Calculated properties

Compound & Space group & Case & Functional & Remark & Result \\
\hline
ZrOS & #115 & under an applied pressure of 15 GPa & GW (G0W0 from PBE) & - & calculated minimum vertical band gap 2.697 eV \\
CsInSeTe & Fmmm & - & RPBE & - & calculated minimum vertical band gap 1.672 eV \\
WMo$_{3}$S$_{4}$Se$_{4}$ & #156 & biaxial ε$_{∥}$ = +1%, (0001) plane & r2SCAN+D3(BJ) & - & cell volume per atom 19.4 Å³/atom \\
SnGeSi & Imma & - & GGA-PBEsol & doubtful & N(E) within ~0.2 eV of E$_{F}$ 0.073 states/eV per atom \\
HfS2Se2Ta & P3m1 & - & r2SCAN+rVV10 & - & calculated band-gap energy 0.00 eV \\
RuCoNiAl$_{3}$ & #99 & - & MACE-MPA-0 (machine-learned potential) & - & min. optical phonon freq. at Γ (imag. as negative) 123.4 cm-1 \\
Mo$_{3}$Ru$_{6}$Co & #156 & - & GGA-PBEsol & - & cell volume per atom 13.7 Å³/atom \\
ScAlSb2 & P4/mmm & - & SevenNet-l3i5 (machine-learned potential) & without LO-TO splitting & maximum zone-center phonon frequency (no LO-TO splitting) 202 cm-1 \\
TaVH & Cm & - & GGA-PBE & - & N(E) within ~0.2 eV of E$_{F}$ 0.639 states/eV per atom; average Fermi velocity 4.341 10⁵ m/s \\
Cd$_{2}$HgS$_{3}$ & #119 & - & PBE+D3(BJ) & - & calculated band-gap energy 0.52 eV \\
Mn$_{3}$Co$_{6}$Ga$_{2}$Sn & #164 & -3.6% axial strain in the [0001] direction & GGA-PBEsol & - & a-axis length 4.077 angstrom; unit-cell edge length c 9.586 angstrom; D$_{calc}$ 9.345 g/cc; mean NN distance 2.354 angstrom; shortest Mn nearest-neighbour distance 2.319 angstrom; d$_{max}$ from Mn to its first coordination shell 2.878 angstrom \\
CuBr-V & - & under an applied pressure of 6 GPa & PET-OMAD-S (machine-learned potential) & - & min. optical phonon freq. at Γ (imag. as negative) 35.13 cm-1 \\
Ti2MnRu & P4/mmm & - & SevenNet-l3i5 (machine-learned potential) & - & G$_{VRH}$ 31.53 GPa; Young's modulus E in the Hill approximation 89.28 GPa; C11 236.3 GPa; C12 141.7 GPa; C13 147.2 GPa; C33 248.7 GPa \\
ZrHf3Si4 & Pm & -1.2% biaxial strain in the (001) plane & GGA-PBE & - & N(E) within ~0.2 eV of E$_{F}$ 0.235 states/eV per atom; strain energy E$_{s}$ 4.496 meV per atom; direction-averaged in-plane stress σ$_{ip}$ (positive for tension) -3.427 GPa \\
3R-CuInO$_{2}$ & - & - & LDA & - & calculated band-gap energy 0.37 eV \\
BaBeSe2 & P3m1 & - & PET-OMat-S+D3(BJ) (machine-learned potential) & without LO-TO splitting & maximum zone-center phonon frequency (no LO-TO splitting) 498 cm-1 \\